Computed values

[scalar-relativistic LDA] isolated neutral Zr–Re atom pair, b = 0 trajectory on the lowest electronic state found, as a function of relative translational energy (remark: not checked against measurements): distance of closest approach at 300 eV = 0.935 angstrom, distance of closest approach at 1000 eV = 0.705 angstrom, distance of closest approach at 3000 eV = 0.519 angstrom
[scalar-relativistic r²SCAN] isolated neutral Ne–Y atom pair, b = 0 trajectory on the lowest electronic state found, as a function of relative translational energy (remark: not checked against measurements): distance of closest approach at 1000 eV = 0.4645 angstrom, distance of closest approach at 3000 eV = 0.3032 angstrom
[scalar-relativistic PBE0] isolated neutral Y–Sb atom pair, b = 0 trajectory on the lowest electronic state found, as a function of relative translational energy (remark: not checked against measurements): distance of closest approach at 1000 eV = 0.699 angstrom, distance of closest approach at 3000 eV = 0.4927 angstrom
[scalar-relativistic r²SCAN] isolated neutral Nb–Xe atom pair, b = 0 trajectory on the lowest electronic state found, as a function of relative translational energy (remark: not checked against measurements): distance of closest approach at 1000 eV = 0.711 angstrom, distance of closest approach at 3000 eV = 0.508 angstrom